Compound; Space group; Theory; Maximum phonon frequency [cm^-1]; Highest LO phonon frequency at Γ [cm^-1]; Phonon band centre [cm^-1]; Debye temperature from the first moment of the phonon density of states [K]; Largest frequency gap in the phonon band structure [cm^-1]; Phonon zero-point energy E_ZP [meV per atom]
CuZnV2O7; C2; r2SCAN meta-GGA; 999; 999; 384; 736; 85; 71.4